When CsCrTe2O8 [P-3, trigonal] is calculated with r2SCAN shifted to the HSE06 gap, the E_onset (direct absorption, α = 1/μm) is 3.91 eV, the calculated absorption threshold measured from the band-gap energy is 0.45 eV, the E_onset (direct absorption, α = 10/μm) is 4.38 eV, the direct optical absorption coefficient α at λ = 589 nm is 0.00 per μm and the η_max of an ideal 0.5 μm thick solar cell (direct transitions only) is 0.2 %. When LiGaThCl6 [P-31c] is calculated with r2SCAN+rVV10 shifted to the HSE06 gap, the E_onset (direct absorption, α = 1/μm) is 4.84 eV, the calculated absorption threshold measured from the band-gap energy is 0.36 eV, the E_onset (direct absorption, α = 10/μm) is 5.07 eV, the direct optical absorption coefficient α at λ = 589 nm is 0.00 per μm and the η_max of an ideal 0.5 μm thick solar cell (direct transitions only) is 0.0 %. When CaNi2F6 [P-31m, trigonal] is calculated with r2SCAN+U shifted to the HSE06 gap, the E_onset (direct absorption, α = 1/μm) is 6.47 eV, the calculated absorption threshold measured from the band-gap energy is 0.09 eV, the E_onset (direct absorption, α = 10/μm) is 8.24 eV, the direct optical absorption coefficient α at λ = 589 nm is 0.00 per μm and the η_max of an ideal 0.5 μm thick solar cell (direct transitions only) is 0.0 %. When Sc2O2Se [Fddd, orthorhombic] is calculated with r2SCAN shifted to the HSE06 gap, the E_onset (direct absorption, α = 1/μm) is 3.55 eV, the calculated absorption threshold measured from the band-gap energy is 0.59 eV, the E_onset (direct absorption, α = 10/μm) is 3.86 eV, the direct optical absorption coefficient α at λ = 589 nm is 0.00 per μm and the η_max of an ideal 0.5 μm thick solar cell (direct transitions only) is 1.2 %. We ran r2SCAN shifted to the HSE06 gap on ordered K1.5Li0.5MoO4 [P-3m1, trigonal] and found that its E_onset (direct absorption, α = 1/μm) is 6.01 eV, its calculated absorption threshold measured from the band-gap energy is 0.06 eV, its E_onset (direct absorption, α = 10/μm) is 6.11 eV, its direct optical absorption coefficient α at λ = 589 nm is 0.00 per μm and its η_max of an ideal 0.5 μm thick solar cell (direct transitions only) is 0.0 %. When LaY2TaO7 [Cmcm] is calculated with r2SCAN shifted to the HSE06 gap, the E_onset (direct absorption, α = 1/μm) is 5.64 eV, the calculated absorption threshold measured from the band-gap energy is 0.32 eV, the E_onset (direct absorption, α = 10/μm) is 6.03 eV, the direct optical absorption coefficient α at λ = 589 nm is 0.00 per μm and the η_max of an ideal 0.5 μm thick solar cell (direct transitions only) is 0.0 %. When Zn2MnF6 [R3, rhombohedral] is calculated with r2SCAN+U shifted to the HSE06 gap, the E_onset (direct absorption, α = 1/μm) is 5.67 eV, the calculated absorption threshold measured from the band-gap energy is 1.58 eV, the E_onset (direct absorption, α = 10/μm) is 7.71 eV, the direct optical absorption coefficient α at λ = 589 nm is 0.00 per μm and the η_max of an ideal 0.5 μm thick solar cell (direct transitions only) is 0.0 %. We ran r2SCAN shifted to the HSE06 gap on LiCmCl4 [I41/a] and found that its E_onset (direct absorption, α = 1/μm) is 5.93 eV, its calculated absorption threshold measured from the band-gap energy is 0.16 eV, its E_onset (direct absorption, α = 10/μm) is 6.04 eV, its direct optical absorption coefficient α at λ = 589 nm is 0.00 per μm and its η_max of an ideal 0.5 μm thick solar cell (direct transitions only) is 0.0 %. We ran r2SCAN+U shifted to the HSE06 gap on SrCoSeO6 [C2, monoclinic] and found that its E_onset (direct absorption, α = 1/μm) is 2.85 eV, its calculated absorption threshold measured from the band-gap energy is 0.03 eV, its E_onset (direct absorption, α = 10/μm) is 3.52 eV, its direct optical absorption coefficient α at λ = 589 nm is 0.00 per μm and its η_max of an ideal 0.5 μm thick solar cell (direct transitions only) is 6.2 %. We ran r2SCAN+rVV10 shifted to the HSE06 gap on C18H10FeN6Pd [Pnnm] and found that its E_onset (direct absorption, α = 1/μm) is 3.48 eV, its calculated absorption threshold measured from the band-gap energy is 0.04 eV, its E_onset (direct absorption, α = 10/μm) is 3.69 eV, its direct optical absorption coefficient α at λ = 589 nm is 0.00 per μm and its η_max of an ideal 0.5 μm thick solar cell (direct transitions only) is 1.3 %. When C12H19O4P [P21, monoclinic] is calculated with r2SCAN+rVV10 shifted to the HSE06 gap, the E_onset (direct absorption, α = 1/μm) is 5.54 eV, the calculated absorption threshold measured from the band-gap energy is 0.02 eV, the E_onset (direct absorption, α = 10/μm) is 5.55 eV, the direct optical absorption coefficient α at λ = 589 nm is 0.00 per μm and the η_max of an ideal 0.5 μm thick solar cell (direct transitions only) is 0.0 %. We ran r2SCAN+rVV10 shifted to the HSE06 gap on ordered Rb0.5Na0.5InBr2 [P2/m, monoclinic] and found that its E_onset (direct absorption, α = 1/μm) is 3.21 eV, its calculated absorption threshold measured from the band-gap energy is 0.30 eV, its E_onset (direct absorption, α = 10/μm) is 4.20 eV, its direct optical absorption coefficient α at λ = 589 nm is 0.00 per μm and its η_max of an ideal 0.5 μm thick solar cell (direct transitions only) is 3.5 %. When LiCoAsO4 [Pnma] is calculated with r2SCAN+U shifted to the HSE06 gap, the E_onset (direct absorption, α = 1/μm) is 4.92 eV, the calculated absorption threshold measured from the band-gap energy is 0.98 eV, the E_onset (direct absorption, α = 10/μm) is 5.63 eV, the direct optical absorption coefficient α at λ = 589 nm is 0.00 per μm and the η_max of an ideal 0.5 μm thick solar cell (direct transitions only) is 0.0 %. When C12H14ClN5O4 [P-1] is calculated with r2SCAN+rVV10 shifted to the HSE06 gap, the E_onset (direct absorption, α = 1/μm) is 3.93 eV, the calculated absorption threshold measured from the band-gap energy is 0.11 eV, the E_onset (direct absorption, α = 10/μm) is 4.01 eV, the direct optical absorption coefficient α at λ = 589 nm is 0.00 per μm and the η_max of an ideal 0.5 μm thick solar cell (direct transitions only) is 0.1 %. When metavariscite-type InPO4·2H2O is calculated with r2SCAN shifted to the HSE06 gap, the E_onset (direct absorption, α = 1/μm) is 6.85 eV, the calculated absorption threshold measured from the band-gap energy is 0.81 eV, the E_onset (direct absorption, α = 10/μm) is 7.57 eV, the direct optical absorption coefficient α at λ = 589 nm is 0.00 per μm and the η_max of an ideal 0.5 μm thick solar cell (direct transitions only) is 0.0 %. We ran r2SCAN+rVV10 shifted to the HSE06 gap on KCa2YBr8 [P2/m, monoclinic] and found that its E_onset (direct absorption, α = 1/μm) is 5.27 eV, its calculated absorption threshold measured from the band-gap energy is 0.09 eV, its E_onset (direct absorption, α = 10/μm) is 5.55 eV, its direct optical absorption coefficient α at λ = 589 nm is 0.00 per μm and its η_max of an ideal 0.5 μm thick solar cell (direct transitions only) is 0.0 %.